Calculated properties

## gas-phase reaction HfCl3(OAc) → HfCl3 + OAc
PBE0-D3(BJ) results
closest Hf···O distance to the leaving ligand in the undissociated reactant: 2.133 Å
maximum Hf-O distance to the leaving ligand in the reactant: 2.195 Å
summed Wiberg-Mayer bond order to the departing ligand: 0.91
total Bader charge of the departing ligand in the reactant complex: -0.67 e
ΔE_elec for dissociation into unrelaxed fragments: 582 kJ/mol